r2SCAN + SOC gives tetragonal Ag2 F6 Ti1 (#136) a bandgap (r2SCAN, SOC included) of 2.54 eV. r2SCAN gives Y3Zn2Al (P4/mmm) an ε2^inter(0.5 eV) of 15, an ε2^inter(0.75 eV) of 10, an ε2^inter(1 eV) of 15, an ε2^inter(1.25 eV) of 20, an ε2^inter(1.5 eV) of 25 and an ε2^inter(2 eV) of 23. r2SCAN gives hexagonal Se1 Ti1 (#187) a Re εr at 633 nm wavelength of 8.3 and an imaginary part of the dielectric constant at a wavelength of 633 nm of 16. r2SCAN gives tetragonal As1 Cr1 Nd1 O1 (#129) a mean net atomic charge of Nd from Bader analysis of 2.06 e, a mean net atomic charge of Cr from Bader analysis of 0.73 e, a mean net atomic charge of As from Bader analysis of -1.41 e and a mean net atomic charge of O from Bader analysis of -1.38 e.